B2 CsBr, at 6 GPa by r²SCAN → melting temperature 2264 K [lab value: CsBr (Pm-3m) at ambient pressure: melting point 636 °C, or 909 K (approximate)]
MnZr₂O₅ (space group #63) by PBE+U → atomic volume 14.3 Å3/atom
WO₃ (space group #129) by GGA-PBE → calculated minimum direct energy gap 0.592 eV [lab value: WO3 (P21/c): smallest direct gap 3.5 eV (direct optical gap, photoelectrochemical)]
Y2Sc4InN7 (space group Cm) by PET-OMAD-S (machine-learned potential) → incompressibility 183 GPa